Calculated properties

Within r²SCAN, Ar at an interstitial site (Ar_i) in dititanium nitride [P4_2/mnm] (preferred site, Ar with 6 Ti and 6 N as neighbors, referenced to gas-phase Ar) (remark: not checked against measurements) is found to have a heat of solution without zero-point correction of 8.07 eV and a zero-point-corrected energy of solution ΔE_sol of 8.11 eV.

Within HSE, an O atom (bonded to 4 Hf at 2.05 to 2.80 Å; 3.6 Å from the defect's centre; 3.4 Å into the amorphous HfO2 from the interface) at an O vacancy with added 2 F (charge 0; 0.2 Å into the amorphous HfO2 from the interface) in a stack of all-amorphous HfO2-on-InGa3Zn2O8 stack (remark: one small model of the interface; includes a wider rearrangement of the stack; a lower structure may be missing) is found to have a q_IAO(O) in the ground state of -0.78 e.

An ordered monolayer of the carboxylic acid C8H8O2 (R-COOH → RCOO* + H*, R = benzyl, H* on a surface anion) on clean monoclinic HfO2(-111) was studied in BEEF-vdW on rev-vdW-DF2 geometries (remark: not checked against measurements; a small difference, which magnifies errors), where its ΔE per added molecule (2.29 → 4.58 molecules/nm², ΔE < 0 favorable) equals -1.0 eV.

Ru at an interstitial site (Ru_i) in ordered Mg0.5Zn0.5Se [P-4m2] (atomically ordered alloy) was studied in r2SCAN+rVV10 (remark: the spin is unsure; a lower state may be missing), where its Ru local moment for q = -1 (PAW sphere) equals 0.89 μB.

Within binary-encounter-Bethe (BEB) theory on G0W0 levels//ωB97X-D3(BJ), gaseous GaMe2(OiPr) (name: isopropoxodimethylgallium) (remark: not checked against measurements) is found to have a total ionisation cross section σ_ion for 10 eV electrons of 0.0329 Å², a total ionisation cross section σ_ion for 12 eV electrons of 0.598 Å², a total ionisation cross section σ_ion for 15 eV electrons of 2.43 Å², a total ionisation cross section σ_ion for 20 eV electrons of 7.00 Å², a total ionisation cross section σ_ion for 30 eV electrons of 13.5 Å² and a total ionisation cross section σ_ion for 50 eV electrons of 18.9 Å².

Within r2SCAN with semicore states, a Zn atom (bonded to 4 O at 1.96 to 2.07 Å) in a-InZnO (In:Zn = 1:2) (sample 7, generated by quenching, no defect introduced) (remark: such values missed their lab check; a learned potential made the glass) is found to have a nuclear quadrupole coupling constant C_Q of ⁶⁷Zn of 44.4 MHz.

Within harmonic transition-state theory on r2SCAN+rVV10//rev-vdW-DF2, the reaction MoCp2Cl2* + SiH3* → MoCp2Cl* + SiH3Cl* on Mo(110) (remark: the same calculation in rev-vdW-DF2 missed its lab check on barriers; an adsorbate's ring lies on the surface, and has nearly left its metal; the barrier may be far too high, as the path may not begin at the reactant's lowest pose; only an estimate, as no saddle converged) is found to have a log10 of the backward rate constant in site⁻¹ s⁻¹ at 300 °C and unit coverages of -22.4.

The band of the rock of CH3 bonded to N (mixed with the antisymmetric N-C stretch of CH3 bonded to N; the 3rd highest in wavenumber of 3 such; 6 modes per cell) at the reacting site after the step Si-H* + Hf(NMe2)4 → Si-Hf(NMe2)3* + HNMe2 on 4H-SiC(0001) surface with each topmost Si atom terminated by one H (cell area 1.0 nm²) was studied in rev-vdW-DF2 (remark: not checked against measurements; the product may have lower forms), where its IR band intensity per simulation cell (electric field along the surface normal) equals 0.8 km/mol.

Within r²SCAN, the recoil ejection of H from the surface of H-terminated Ge(100)-(2×1) (one H per dimer atom) (θ = 50° from the outward normal, φ random over open azimuths, highest atom H bound to the surface by 1 H-Ge bond, 1.28 nm² cell, T = 0 K) is found to have a H–Ge bond length to the surface before the recoil of 1.55 Å and a Bader partial charge on the recoil hydrogen atom before it is kicked of -0.28 e.

interstitial H in amorphous In-Al-Zn-O with an In:Al:Zn atomic ratio of 3:1:2 (154-atom supercell, sample 6, EF at the CBM, referenced to ½H2) was studied in HSE (remark: a learned potential made the glass; not checked against measurements; includes a lasting rearrangement of the glass), where its E_form at the most stable site (OH beside 2 trapped e⁻, q = -1) equals -0.02 eV.

Within HSE06 on r2SCAN geometries, an O atom (bonded to 3 Ga; 3.14 Å from the defect) at an O vacancy holding one H (charge -1; as H on metal; the missing O was bonded to 3 Ga; nearest metals Ga at 1.5 Å, Ga at 1.8 Å, Ga at 2.2 Å, Ga at 3.3 Å and Ga at 3.4 Å) in amorphous Ga2O3 (remark: such values missed their lab check; a learned potential made the glass; metals trap two of the electrons) is found to have an oxygen-17 quadrupolar coupling C_Q of 5.10 MHz.

A Br atom (bonded to Si of the surface) of reacted HBr (split into Br (on Si) and H (on Si)) on bare Si(111), with adatoms and rest atoms (2×2) (coverage 0.65 per nm²) was studied in HSE06 ΔSCF on r2SCAN+rVV10 geometries (remark: not checked against measurements; the real surface's full reconstruction is left out; other products may be lower), where its Br 3d5/2 binding energy shift relative to Br bonded to H in gas-phase HBr equals -3.52 eV.